{"compound": "B2 MgY(1 1 0) slab", "space_group": "Pm-3m, No. 221", "system": "8.1 Å thick film", "method": "LDA", "electronic density of states near the Fermi level (within about 0.2 eV) [states/eV per atom]": 1.137}
{"compound": "zinc-blende InAs(1 1 0) slab", "space_group": "F-43m, No. 216", "system": "8.8 Å thick film", "method": "LDA", "computed bandgap energy [eV]": 0.71, "experiment": "bulk InAs (F-43m): band gap 0.36 eV (300 K)"}